Q: What does DFT-r2SCAN give for Ta<sub>3</sub>NbGeC<sub>3</sub>S (space group No. 12)?
A: The magnetic moment is 0.00 Bohr magnetons per atom.

Q: What does DFT-r2SCAN give for CoCu2Be8Al (space group R3m)?
A: The magnetic moment is 0.00 Bohr magnetons per atom.

Q: What does DFT-r2SCAN give for Co<sub>2</sub>AlSi<sub>3</sub> (space group No. 224)?
A: The V/N is 13.0 Å³/atom.

Task: estimate the DFT-r2SCAN result for Zr<sub>3</sub>O (space group No. 167).
Answer: formation energy per atom -1.52 eV/atom

Task: estimate the DFT-r2SCAN result for the (311) surface of NdNi4In (space group F-43m) (no spin).
Answer: specific surface energy 1.54 J/m²

Task: estimate the DFT-r2SCAN result for Cu<sub>3</sub>Se<sub>8</sub> (space group No. 148).
Answer: shear elastic modulus 17 GPa and modulus of elasticity in tension 45 GPa

Q: What does r²SCANh give for Zn8Al8BiAs7S8 (space group R3m)?
A: The theoretical band gap with SOC is 1.21 eV, the ρ is 4.13 g cm⁻³ and the formation energy with respect to competing phases is 31 meV atom⁻¹.

As measured, Tc3Si (phase not stated) has a density of 9.822 g/cm³ (X-ray).
Q: What does DFT-r2SCAN give for Tc<sub>3</sub>Si (space group No. 12)?
A: The ρ is 9.94 g cm⁻³, the formation energy with respect to competing phases is -26 meV atom⁻¹, the crystal binding energy relative to isolated atoms is 6.20 eV/atom and the DOS at the Fermi level is 0.54 per eV per atom.

Task: estimate the DFT-r2SCAN result for YNbN<sub>2</sub> (space group No. 194).
Answer: shear elastic modulus 167 GPa and modulus of elasticity in tension 409 GPa

Q: What does r²SCAN+rVV10 give for Ca<sub>7</sub>AgCu<sub>6</sub>O<sub>12</sub>Cl<sub>4</sub> (space group No. 38)?
A: The magnetic moment is 0.02 Bohr magnetons per atom.

Q: What does r²SCAN+rVV10 give for KNa<sub>2</sub>Th<sub>2</sub>Mg<sub>4</sub>P<sub>4</sub>N<sub>2</sub>Cl (space group No. 139)?
A: The ρ is 4.13 g cm⁻³ and the crystal binding energy relative to isolated atoms is 4.31 eV/atom.

Q: What does DFT-r2SCAN give for Na<sub>2</sub>Ti<sub>9</sub>N<sub>12</sub> (space group No. 12)?
A: The V/N is 10.8 Å³/atom.

Task: estimate the DFT-PBEsol result for KLiAu (space group No. 129).
Answer: magnetic moment 0.00 Bohr magnetons per atom

Q: What does DFT-r2SCAN give for the (2 1 0) surface plane of Pt<sub>2</sub>Al (space group No. 62)?
A: The work function φ is 5.06 eV.

Q: What does DFT-r2SCAN give for the (2 1 0) surface plane of Y<sub>2</sub>Pd (space group No. 62)?
A: The work function φ is 3.35 eV.

Q: What does r²SCAN+rVV10 give for La<sub>5</sub>Bi<sub>2</sub>O<sub>12</sub> (space group No. 12)?
A: The bulk modulus B is 125 GPa.